| Formula | Symmetry | System | Functional | DOS within ~0.2 eV of EF [states/eV per atom] |
|---|---|---|---|---|
| Zr3O | P6322 | at 20 GPa | HSE06 | 0.351 |